First-principles data

Task: estimate the DFT (PBEsol) result for a single adatom of Ru on Cu(111) with one quarter of its top-layer sites taken by Pb (remark: not checked against measurements; the adatom is metastable, as it's lower once it enters or rearranges the surface; functionals disagree on its spin; the added element's arrangement is assumed).
Answer: lowest hopping diffusion barrier 0.881 eV and surface exchange barrier 1.182 eV